gallium(III) nitride, point defect Li<sub>Ga</sub>, charge -2, C3v symmetry, local vibrational mode: the 4th highest of 7, in a phonon gap | r2SCAN | share of the mode's kinetic energy (on the defect's Li): 0.43 | share of the mode's kinetic energy (on an N 2.02 Å from the defect's Li, the highest in share of 3 such): 0.17 | share of the mode's kinetic energy (on an N 2.02 Å from the defect's Li, the 2nd highest in share of 3 such): 0.10 | share of the mode's kinetic energy (on an N 2.02 Å from the defect's Li, the 3rd highest in share of 3 such): 0.09 | share of the mode's kinetic energy (on an N 2.03 Å from the defect's Li): 0.07 | angle of the motion from the c axis (for the defect's Li): 11 degrees